According to r²SCAN+D4, Ca2CdTeO6 in R3, no. 146 (remark: doubtful) has a direction-averaged hole mass mh (harmonic mean) of 2.612 m_e. According to DFT (r2SCAN), Hf2GaC in R-3m, no. 166 (uniaxial [11-20] strain of -1.5%) has an average DOS within approximately ±0.2 eV of the Fermi level of 0.256 states/eV per atom, a mean magnitude of the group velocity on the Fermi surface of 6.890 10⁵ m/s, an E(ε) − E(0) of 3.131 meV per atom and a σ_uniaxial (tensile > 0) of -4.173 GPa. At the DFT-PBEsol level, CaAu2AgZn2 in P-3m1, no. 164 (remark: without LO-TO splitting) shows a highest phonon wavenumber at q = 0 (without LO–TO splitting) of 198 cm⁻¹. According to GFN1-xTB (tight binding), SiGe in P63mc has a softest optical mode frequency at q = 0 (negative if unstable) of 53.31 cm⁻¹. According to DFT (LDA), YNi3Zn2 in Cmmm (remark: doubtful: it includes the strain energy of another functional's geometry) has a ΔEf of -0.42 eV atom⁻¹. According to HSE03, Pd2AgZn in P4/mmm has a softest optical mode frequency at q = 0 (negative if unstable) of 108.2 cm⁻¹. Experiment gives unstrained ZnS (β, F-43m) a band gap of 3.6 eV (0 K). At the r²SCANh level, 15R-zinc sulfide (+1.6% biaxial strain in (0001), no Poisson relaxation) shows a calculated VBM–CBM gap of 3.29 eV. According to EAM (force field), AuAl in P6/mmm, no. 191 has a cell volume per atom of 20.5 Å3/atom.